Calculated properties

Within B2GP-PLYP-D3(BJ)//ωB97X-D3(BJ), the gas-phase dissociative ionization e⁻ + InMe2(OCH2CF3) → InMe2⁺ + OCH2CF3 + 2 e⁻ (remark: not checked against measurements) is found to have a thermochemical threshold energy at 0 K of 9.54 eV.
the gas-phase dissociative ionization e⁻ + MoCp(CO)3 → MoCp(CO)2⁺ + CO + 2 e⁻ was studied in B2GP-PLYP-D3(BJ)//ωB97X-D3(BJ) (remark: not checked against measurements; a ground state's spin is unsure), where its thermochemical threshold energy at 0 K equals 9.23 eV.